Calculated properties

- a-InGaZnO4 (cooling rate 3 K/ps), O atom (bonded to 2 In and 2 Zn; 3.53 Å from the defect) at an O vacancy holding two H (charge +2; as one H on metal and a hydroxyl; the missing O was bonded to 1 In, 1 Ga and 1 Zn; nearest metals In at 2.0 Å, Ga at 2.0 Å, Zn at 2.5 Å, Zn at 2.9 Å and Ga at 2.9 Å): HSE06 on r2SCAN geometries (remark: such values missed their lab check; a learned potential made the glass) ¹⁷O C_Q 2.68 MHz
- amorphous In-Ga-Zn oxide (In:Ga:Zn = 4:2:3), O atom (bonded to 1 In and 3 Zn; 2.70 Å from the defect) at an O vacancy holding one H (charge +1; as H on metal; the missing O was bonded to 3 In and 1 Zn; nearest metals In at 1.9 Å, Zn at 2.0 Å, In at 2.5 Å, In at 3.1 Å and Zn at 3.5 Å): DFT-r2SCAN (remark: such values missed their lab check; a learned potential made the glass) ¹⁷O C_Q -2.17 MHz, asymmetry ηQ of the quadrupole coupling tensor 0.53